DFT results

Formula, System, Theory, Remark, ¹⁷O quadrupole coupling constant (C_Q) [MHz]
amorphous InGaZnO4 of low density (5.53 g/cm³), "O atom (bonded to 1 Ga and 3 Zn; 3.52 Å from the defect) at interstitial H (charge +1; as a hydroxyl; nearest metals Zn at 2.5 Å, Ga at 2.5 Å, Zn at 2.5 Å, Ga at 2.7 Å and Zn at 3.0 Å)", HSE06 on r2SCAN geometries, such values missed their lab check; a learned potential made the glass, -2.09